With AM05, we obtain for neutral Nb on the Rh site (NbRh) in Co<sub>2</sub>Nb<sub>2</sub>Rh (space group P4/mbm) (relative to the pure elements, supercell of 30 atoms) (remark: doubtful: it includes the strain energy of another functional's geometry) an energy of formation of 0.59 eV.
Calculations on substitutional F on the O site (FO) (site 2 of 3) in AlB<sub>2</sub>BiO<sub>6</sub> (space group C2) (substituted fraction x = 1/24) with DFT-LDA (remark: doubtful) yield a total spin magnetic moment of the cell of 0.000 μB and a largest local spin magnetic moment μ<sub>spin</sub> of 0.000 μB.
Calculations on BaBiSr (space group P4/nmm) with DFT (PBEsol) yield an atomic volume of 40.8 Å^3/atom.
Calculations on HfPt<sub>2</sub>Se<sub>8</sub>Sn (space group P2/m) with hybrid DFT (HSE06) yield a theoretical maximum gap around the Fermi energy of 0.818 eV and a theoretical energy of the lowest unoccupied state relative to the highest occupied state of 0.818 eV.
Calculations on the (100) surface of AsBa<sub>2</sub>HgSb (space group P2<sub>1</sub>/m) (15.3 Å thick film) with DFT (r2SCAN) yield an electron affinity (EA) of 2.57 eV.
Calculations on Y substituting for Sc (5-fold site) in Sc8Ru2Al (space group Cm) (1 in 24) with OFR2 (remark: doubtful: the average over energy may be far from the value at the Fermi level itself, and can even change the other way) yield a density of states within about 0.4 eV of the Fermi energy of 0.813 states/eV per atom.
Calculations on CdKP<sub>2</sub>Rb<sub>3</sub> (space group R3m) with DFT (r2SCAN) yield an effective mass of electrons of 0.28 m_e.
Calculations on a sheet of VSnSe4 (space group C2/m) (2 layers) with rVV10 yield a theoretical energy gap of 0.00 eV.
With DFT (PBEsol), we obtain for the (010) surface of MgHg2Se3 (space group Imm2) (12.9 Å film) an electron affinity (EA) of 4.90 eV.
Calculations on the (110) surface of Cu<sub>2</sub>In<sub>4</sub>Sr<sub>3</sub> (space group C2/m) (12.9 Å thick film) with DFT (PBEsol) (remark: doubtful: the cells may differ in a second way, such as a distortion that only some of them made, so their differences needn't come from the stated change) yield a surface energy of 0.79 J/m2.
With PBEsol+DMFT, we obtain for the (101) surface of Fe8N (space group I4/mmm) (8.3 Å film) a largest long-lived d-shell local moment in the paramagnetic state of 2.645 μB and a largest instantaneous d-electron local moment of 2.831 μB.
With TM, we obtain for AgAuHf (space group P4/nmm) (remark: doubtful: it includes the strain energy of another functional's geometry) a heat of formation of -0.29 eV atom⁻¹.
Calculations on B<sub>2</sub>C<sub>8</sub>HgN<sub>8</sub> (space group P-3m1) with r²SCAN+D3(BJ) yield a theoretical minimum direct band gap of 5.103 eV.
Calculations on substitutional Sb on the Se site (SbSe) (site 2 of 3) in Cd<sub>5</sub>HgSSe<sub>5</sub> (space group R3) (substituted fraction x = 1/20) with SCAN+rVV10 yield a total spin magnetic moment of the cell of 1 μB and a largest local spin magnetic moment μ<sub>spin</sub> of 0.217 μB.
With hybrid DFT (HSE06), we obtain for S<sub>2</sub>SmTl (space group R-3m) a net magnetic moment μ of 1.27 μ_B/atom.
With N12-SX, we obtain for a sheet of SrS2O6 (space group R3) (4 layers) (remark: doubtful: the cells may differ in a second way, such as a distortion that only some of them made, so their differences needn't come from the stated change) a theoretical minimum direct band gap of 7.460 eV.